HSE06 (partly with r2SCAN force constants) + T-matrix and Boltzmann transport run on beta-gallia, copper at an interstitial site (Cu_i), +1 charge state, 1 × 10²⁰ defects per cm³, excluding scattering by free carriers, isotropic average (remark: the same calculation in r2SCAN missed its lab check on dopants that give free carriers; the defect's scattering is probably a little low; probably a little high, from the phonon mesh) finished: reduction of the lattice thermal conductivity at 300 K = 15 %, added thermal resistivity at 300 K = 11 m K/kW
ωB97M-V//ωB97X-D3(BJ) run on formation of a rearranged SnI2⁺ ion via e⁻ + SnHI2 → SnI2⁺ + H + 2e⁻ in the gas phase (remark: not checked against measurements) finished: thermochemical threshold energy at 0 K = 9.99 eV
DFT (r2SCAN) run on CuAu-I GaAlAs2, substitutional indium impurity at the gallium site (In_Ga), ordered phase of the alloy finished: Bader charge of the In atom (defect charge 0) = 0.84 e
transition-state theory on rev-vdW-DF2//r2SCAN+rVV10 run on SiO2(101) surface (α-cristobalite) bearing 4.9 OH/nm² as single silanols, reaction O-SiH3* + N2O → O-SiH2(OH)* + N2 (oxidant's insertion; following O-H* + SiH3(NiPr2) → O-SiH3* + HNiPr2; the grafted Si is bonded to one O of the surface), surface supercell of 1.63 nm² (remark: not checked against measurements) finished: log10 of the rate of crossing the barrier in s⁻¹ (from the gas at 1 Torr, per free site, 100 °C) = -18.4, log10 of the rate of crossing the barrier in s⁻¹ (from the gas at 1 Torr, per free site, 200 °C) = -13.8, log10 of the rate of crossing the barrier in s⁻¹ (from the gas at 1 Torr, per free site, 300 °C) = -10.8, log10 of the rate of crossing the barrier in s⁻¹ (from the gas at 1 Torr, per free site, 400 °C) = -8.6, log10 of the rate constant of crossing the barrier in s⁻¹ (from the adsorbed state, 100 °C) = -11.9, log10 of the rate constant of crossing the barrier in s⁻¹ (from the adsorbed state, 200 °C) = -6.7
ωB97M-V//ωB97X-D3(BJ) run on gaseous SnCl2(OtBu)⁺, cation of: (tert-butoxo)dichlorotin (remark: the ion is at best metastable) finished: ground-state spin multiplicity = 1
transition-state theory on ωB97M-V//r2SCAN+rVV10 run on a-Si3N4 with 4.3 NH2/nm² and 4.3 NH/nm², bis(ethylcyclopentadienyl)ruthenium adsorbed on a full inhibitor layer of acetylacetone (enol) (bound by Hacac + NH2* → C5H7O2* + NH3; 3.4 per nm²), supercell area of 1.16 nm² (remark: not checked against measurements; one patch of a glass that a learned potential made; the slab has a lower form; with estimated vibrations) finished: Arrhenius activation energy of molecular desorption (250 °C) = 0.78 eV, log10 of the rate constant of molecular desorption in s⁻¹ (150 °C) = 9.0, log10 of the rate constant of molecular desorption in s⁻¹ (250 °C) = 10.8, log10 of the rate constant of molecular desorption in s⁻¹ (350 °C) = 12.0
optB88-vdW//rev-vdW-DF2 run on surface reaction SiClF_ads → SiF_ads + Cl_ads on CoSi(100), Co/Si termination (remark: not checked against measurements) finished: reaction energy (each species adsorbed separately) = 0.19 eV
LAK on r2SCAN geometries run on amorphous indium gallium zinc oxide with an atomic ratio of In:Ga:Zn = 2:3:1, Ga atom (bonded to 4 O; 3.52 Å from the defect) at an O vacancy holding two H (charge +2; as one H on metal and a hydroxyl; the missing O was bonded to 1 In and 2 Ga; nearest metals Ga at 2.0 Å, In at 2.0 Å, Ga at 2.5 Å, Zn at 3.5 Å and Ga at 3.5 Å) (remark: such values missed their lab check; a learned potential made the glass) finished: quadrupole coupling C_Q of ⁷¹Ga = 9.8 MHz